| formula | symmetry | functional | hole mass (harmonic mean over directions) [m_e] |
|---|---|---|---|
| Li5PO | P4/mmm, no. 123 | GGA-PBEsol | 0.377 |